{"formula": "Ge(OH)₅⁻ (aq)", "case": "triangular bipyramid, multiplicity 1", "xc": "ωB97M-V/SMD//B3LYP-D4 with no outer waters", "intrinsic atomic orbital charge on Ge [e]": 1.70, "mean intrinsic atomic orbital charge per hydroxide ligand [e]": -0.54, "intrinsic atomic orbital charge on the most positive H [e]": 0.395}
{"formula": "[Ge(C₆H₄O₇)(OH)₂(H₂O)]2− in water", "case": "octahedral, singlet, ligand bound by 1 alcohol O and 2 carboxyl O; ligand, in any protonation state: citrate", "xc": "ωB97M-V/SMD//B3LYP-D4 with no outer waters", "intrinsic atomic orbital charge on Ge [e]": 1.68, "intrinsic atomic orbital charge on the citrate ligand [e]": -2.79, "mean intrinsic atomic orbital charge per hydroxide ligand [e]": -0.51, "intrinsic atomic orbital charge on the water ligand [e]": 0.12, "intrinsic atomic orbital charge on the most positive H [e]": 0.427}